Task: estimate the BEEF-vdW on rescaled rev-vdW-DF2 geometries result for subsurface interstitial O under the W(100) surface (1.2 O atoms/nm², most stable site up to 2.15 Å deep) (remark: the same calculation in rev-vdW-DF2 missed its lab check on pure metals).
Answer: O absorption energy relative to H2O(g) − H2(g) (negative if exothermic) 2.64 eV and energy with respect to surface-adsorbed O 4.38 eV

Q: What does RPBE on rescaled rev-vdW-DF2 geometries give for subsurface H_i at the N-terminated ε-TaN(10-11) surface (energetically most favourable site up to 2.15 Å into the slab, at 1.2 H atoms per square nanometre) (remark: the same calculation in rev-vdW-DF2 missed its lab check on pure metals)?
A: The hydrogen absorption energy E_abs referenced to gas-phase 1/2 H2 (negative values are exothermic) is 0.56 eV and the energy with respect to surface-adsorbed H is 1.36 eV.

Q: What does BEEF-vdW on rescaled rev-vdW-DF2 geometries give for Si/Ti-terminated Ti5Si3(0001) with H in a subsurface interstitial position (2.1 × 10¹⁴ H atoms/cm², most stable position in the 2.15–4.3 Å depth range) (remark: the same calculation in rev-vdW-DF2 missed its lab check on pure metals)?
A: The hydrogen absorption energy E_abs referenced to gas-phase 1/2 H2 (negative values are exothermic) is -0.41 eV and the energy with respect to surface-adsorbed H is 0.79 eV.

Q: What does rev-vdW-DF2 give for S in a subsurface interstitial site below the Al-terminated (110) face of TiAl in the γ phase (indices of the four-atom cell, 1.5 S atoms/nm², most stable site 2.15 to 5 Å deep) (remark: this method missed its lab check on pure metals; metastable, as a structure with a displaced host atom lies lower)?
A: The S absorption energy relative to H2S(g) − H2(g) (negative if exothermic) is 0.49 eV and the energy with respect to surface-adsorbed S is 2.79 eV.